Calculated properties

Task: estimate the SevenNet-l3i5 (machine-learned potential) result for CsRbS3 (cesium rubidium sulfide) (Cmc21).
Answer: volume 34 Å³/atom

Q: What does r2SCAN give for the (100) surface of TiNiGe2 (Pmn21) (5.8 Å film)?
A: The work function is 4.6 eV.

Q: What does PET-OMat-S (machine-learned potential) give for BaCa2Sb2 (barium calcium antimonide) (P-3m1)?
A: The formation energy is -1.0 eV/atom.

Task: estimate the PBE result for ordered CrTiHf0.5Zr0.5N3 (C2).
Answer: formation energy -1.3 eV/atom

Q: What does HSE06@PBE give for the (001) surface plane of ordered Ge0.5Si0.5O2 (P-421m) (film thickness 5.6 Å)?
A: The electron affinity is 4.6 eV.

Task: estimate the LDA result for the (11-20) surface plane of Ga2AlAs3 (gallium aluminum arsenide) (P3m1) (film thickness 6.0 Å) (remark: doubtful: it includes the strain energy of another functional's geometry).
Answer: surface energy 0.9 J/m2

Q: What does PBE+D4 give for the (100) surface of beta-Ga2O3 (C2/m) (11.9 Å film) (remark: doubtful: it includes the strain energy of another functional's geometry)?
A: The surface energy is 0.8 J/m2.

Task: estimate the PBE result for the (010) surface of Pt2SSe2Te (Cm) (5.7 Å film).
Answer: density of states within about 0.2 eV of the Fermi level 0.409 states/eV per atom

Q: What does PBEsol give for an atomically thin sheet of H2MnO2?
A: The lattice constant a is 3.292 Å, the height between the outermost atoms is 4.042 Å and the mean distance from Mn to its 6 nearest neighbours is 2.172 Å.

Task: estimate the r²SCAN+rVV10 result for a neutral O interstitial in CrOCl (Pmmn) (24-atom cell).
Answer: calculated widest gap near the Fermi level 1.531 eV and calculated gap between filled and empty levels 1.531 eV
In experiments on undoped CrOCl (Pmmn), the band gap is 3.2 eV.

Task: estimate the vdW-DF-cx result for a sheet of MoO3-II (P21/m) (1 layer).
Answer: ionization potential 8.3 eV
Experimentally, MoO3 (Pnma) has an ionisation energy of 9.5 eV.

Q: What does PBEsol give for the (001) surface plane of monoclinic hafnium(IV) oxide (film thickness 7.8 Å)?
A: The mean distance to the nearest neighbour is 1.988 Å, the distance between the film's outermost nuclei is 7.175 Å and the shortest distance between two atoms is 1.967 Å.

Q: What does LDA give for the (110) surface plane of D03 GaFe3 (Fm-3m) (film thickness 4.0 Å)?
A: The calculated band gap is 0.0 eV.

Task: estimate the PBEsol+D3(BJ) result for the (010) surface plane of Al6As4SbP (Cm) (film thickness 6.1 Å).
Answer: ionization potential 5.1 eV

Task: estimate the PBEsol result for Sc2AlAs3 (scandium aluminum arsenide) (Immm).
Answer: density of states within about 0.2 eV of the Fermi level 0.184 states/eV per atom

Task: estimate the PBE result for a sheet of Hf3ZrSe6S2.
Answer: ionization potential 5.7 eV

Q: What does PBE+D3(BJ) give for a sheet of Sb2Se3 (Pnma) (2 layers)?
A: The mean distance to the nearest neighbour is 2.673 Å, the height between the outermost atoms is 11.22 Å and the mean spacing of the layers is 5.964 Å.

Q: What does WC give for rutile vanadium(IV) oxide?
A: The magnetic moment is 0.3 μB/atom.

Q: What does optB88-vdW give for the (001) surface plane of C54 titanium digermanide (Fddd) (film thickness 8.7 Å) (remark: doubtful: it includes the strain energy of another functional's geometry)?
A: The surface energy is 1.6 J/m2.

Q: What does LDA give for the (100) surface plane of CaBeZnGe2 (calcium beryllium zinc germanide) (P4/nmm) (film thickness 6.1 Å)?
A: The work function is 4.4 eV.

Q: What does PBEsol give for SnSi11 (tin silicide) (P1)?
A: The lattice constant a is 3.909 Å, the lattice constant b is 6.765 Å, the lattice constant c is 10.34 Å, the density is 2.804 g/cm³, the mean distance to the nearest neighbour is 2.364 Å and the mean distance from Sn to its 4 nearest neighbours is 2.540 Å.

Task: estimate the MACE-MPA-0 (machine-learned potential) result for orthorhombic zinc germanium dinitride (Pna21).
Answer: formation energy -0.3 eV/atom

Task: estimate the LDA result for the (100) surface plane of ordered NiGe0.5Si0.5 (P21) (film thickness 9.2 Å).
Answer: work function 4.7 eV

Q: What does PBE give for ordered In0.6Al0.4As0.8Sb0.2 (R3m)?
A: The elastic constant C44 is 24.44 GPa.

Task: estimate the PBEsol result for C_N (next to 6 Sc) in Sc2InN3 (scandium indium nitride) (P-3m1) (1 out of 12).
Answer: lattice constant a 3.226 Å, lattice constant c 7.804 Å, mean distance from the doped site to its 6 nearest neighbours 2.278 Å and change in volume per atom 0.950 %

Q: What does PBEsol give for YScAl2O6 (yttrium scandium aluminum oxide) (R3)?
A: The calculated band gap is 4.5 eV.

Q: What does GW (G₀W₀@PBE) give for calcite-type aluminium orthoborate?
A: The calculated band gap is 8.5 eV.

Q: What does PBEsol give for neutral V_Fe in R-phase bismuth iron oxide (30 atoms per supercell, pure elements as reference) (remark: doubtful)?
A: The formation energy is 2.6 eV.

Task: estimate the PBE result for intermetallic Ni2Cu3Al5 (P4/mmm).
Answer: bulk modulus 136 GPa

Task: estimate the LDA result for neutral V_N (next to 1 In and 5 Sc) in YSc3InN5 (yttrium scandium indium nitride) (Cm) (30 atoms per supercell, pure elements as reference).
Answer: formation energy 3.3 eV

Q: What does LDA give for B_Si (site 2 of 3) in GeSi5C5Sn (R3) (1 out of 10) (remark: doubtful: it includes the strain energy of another functional's geometry)?
A: The substitution energy is 1.4 eV.

Q: What does PBEsol give for ordered Ta0.375Nb0.625 (Pmmm)?
A: The volume is 18 Å³/atom.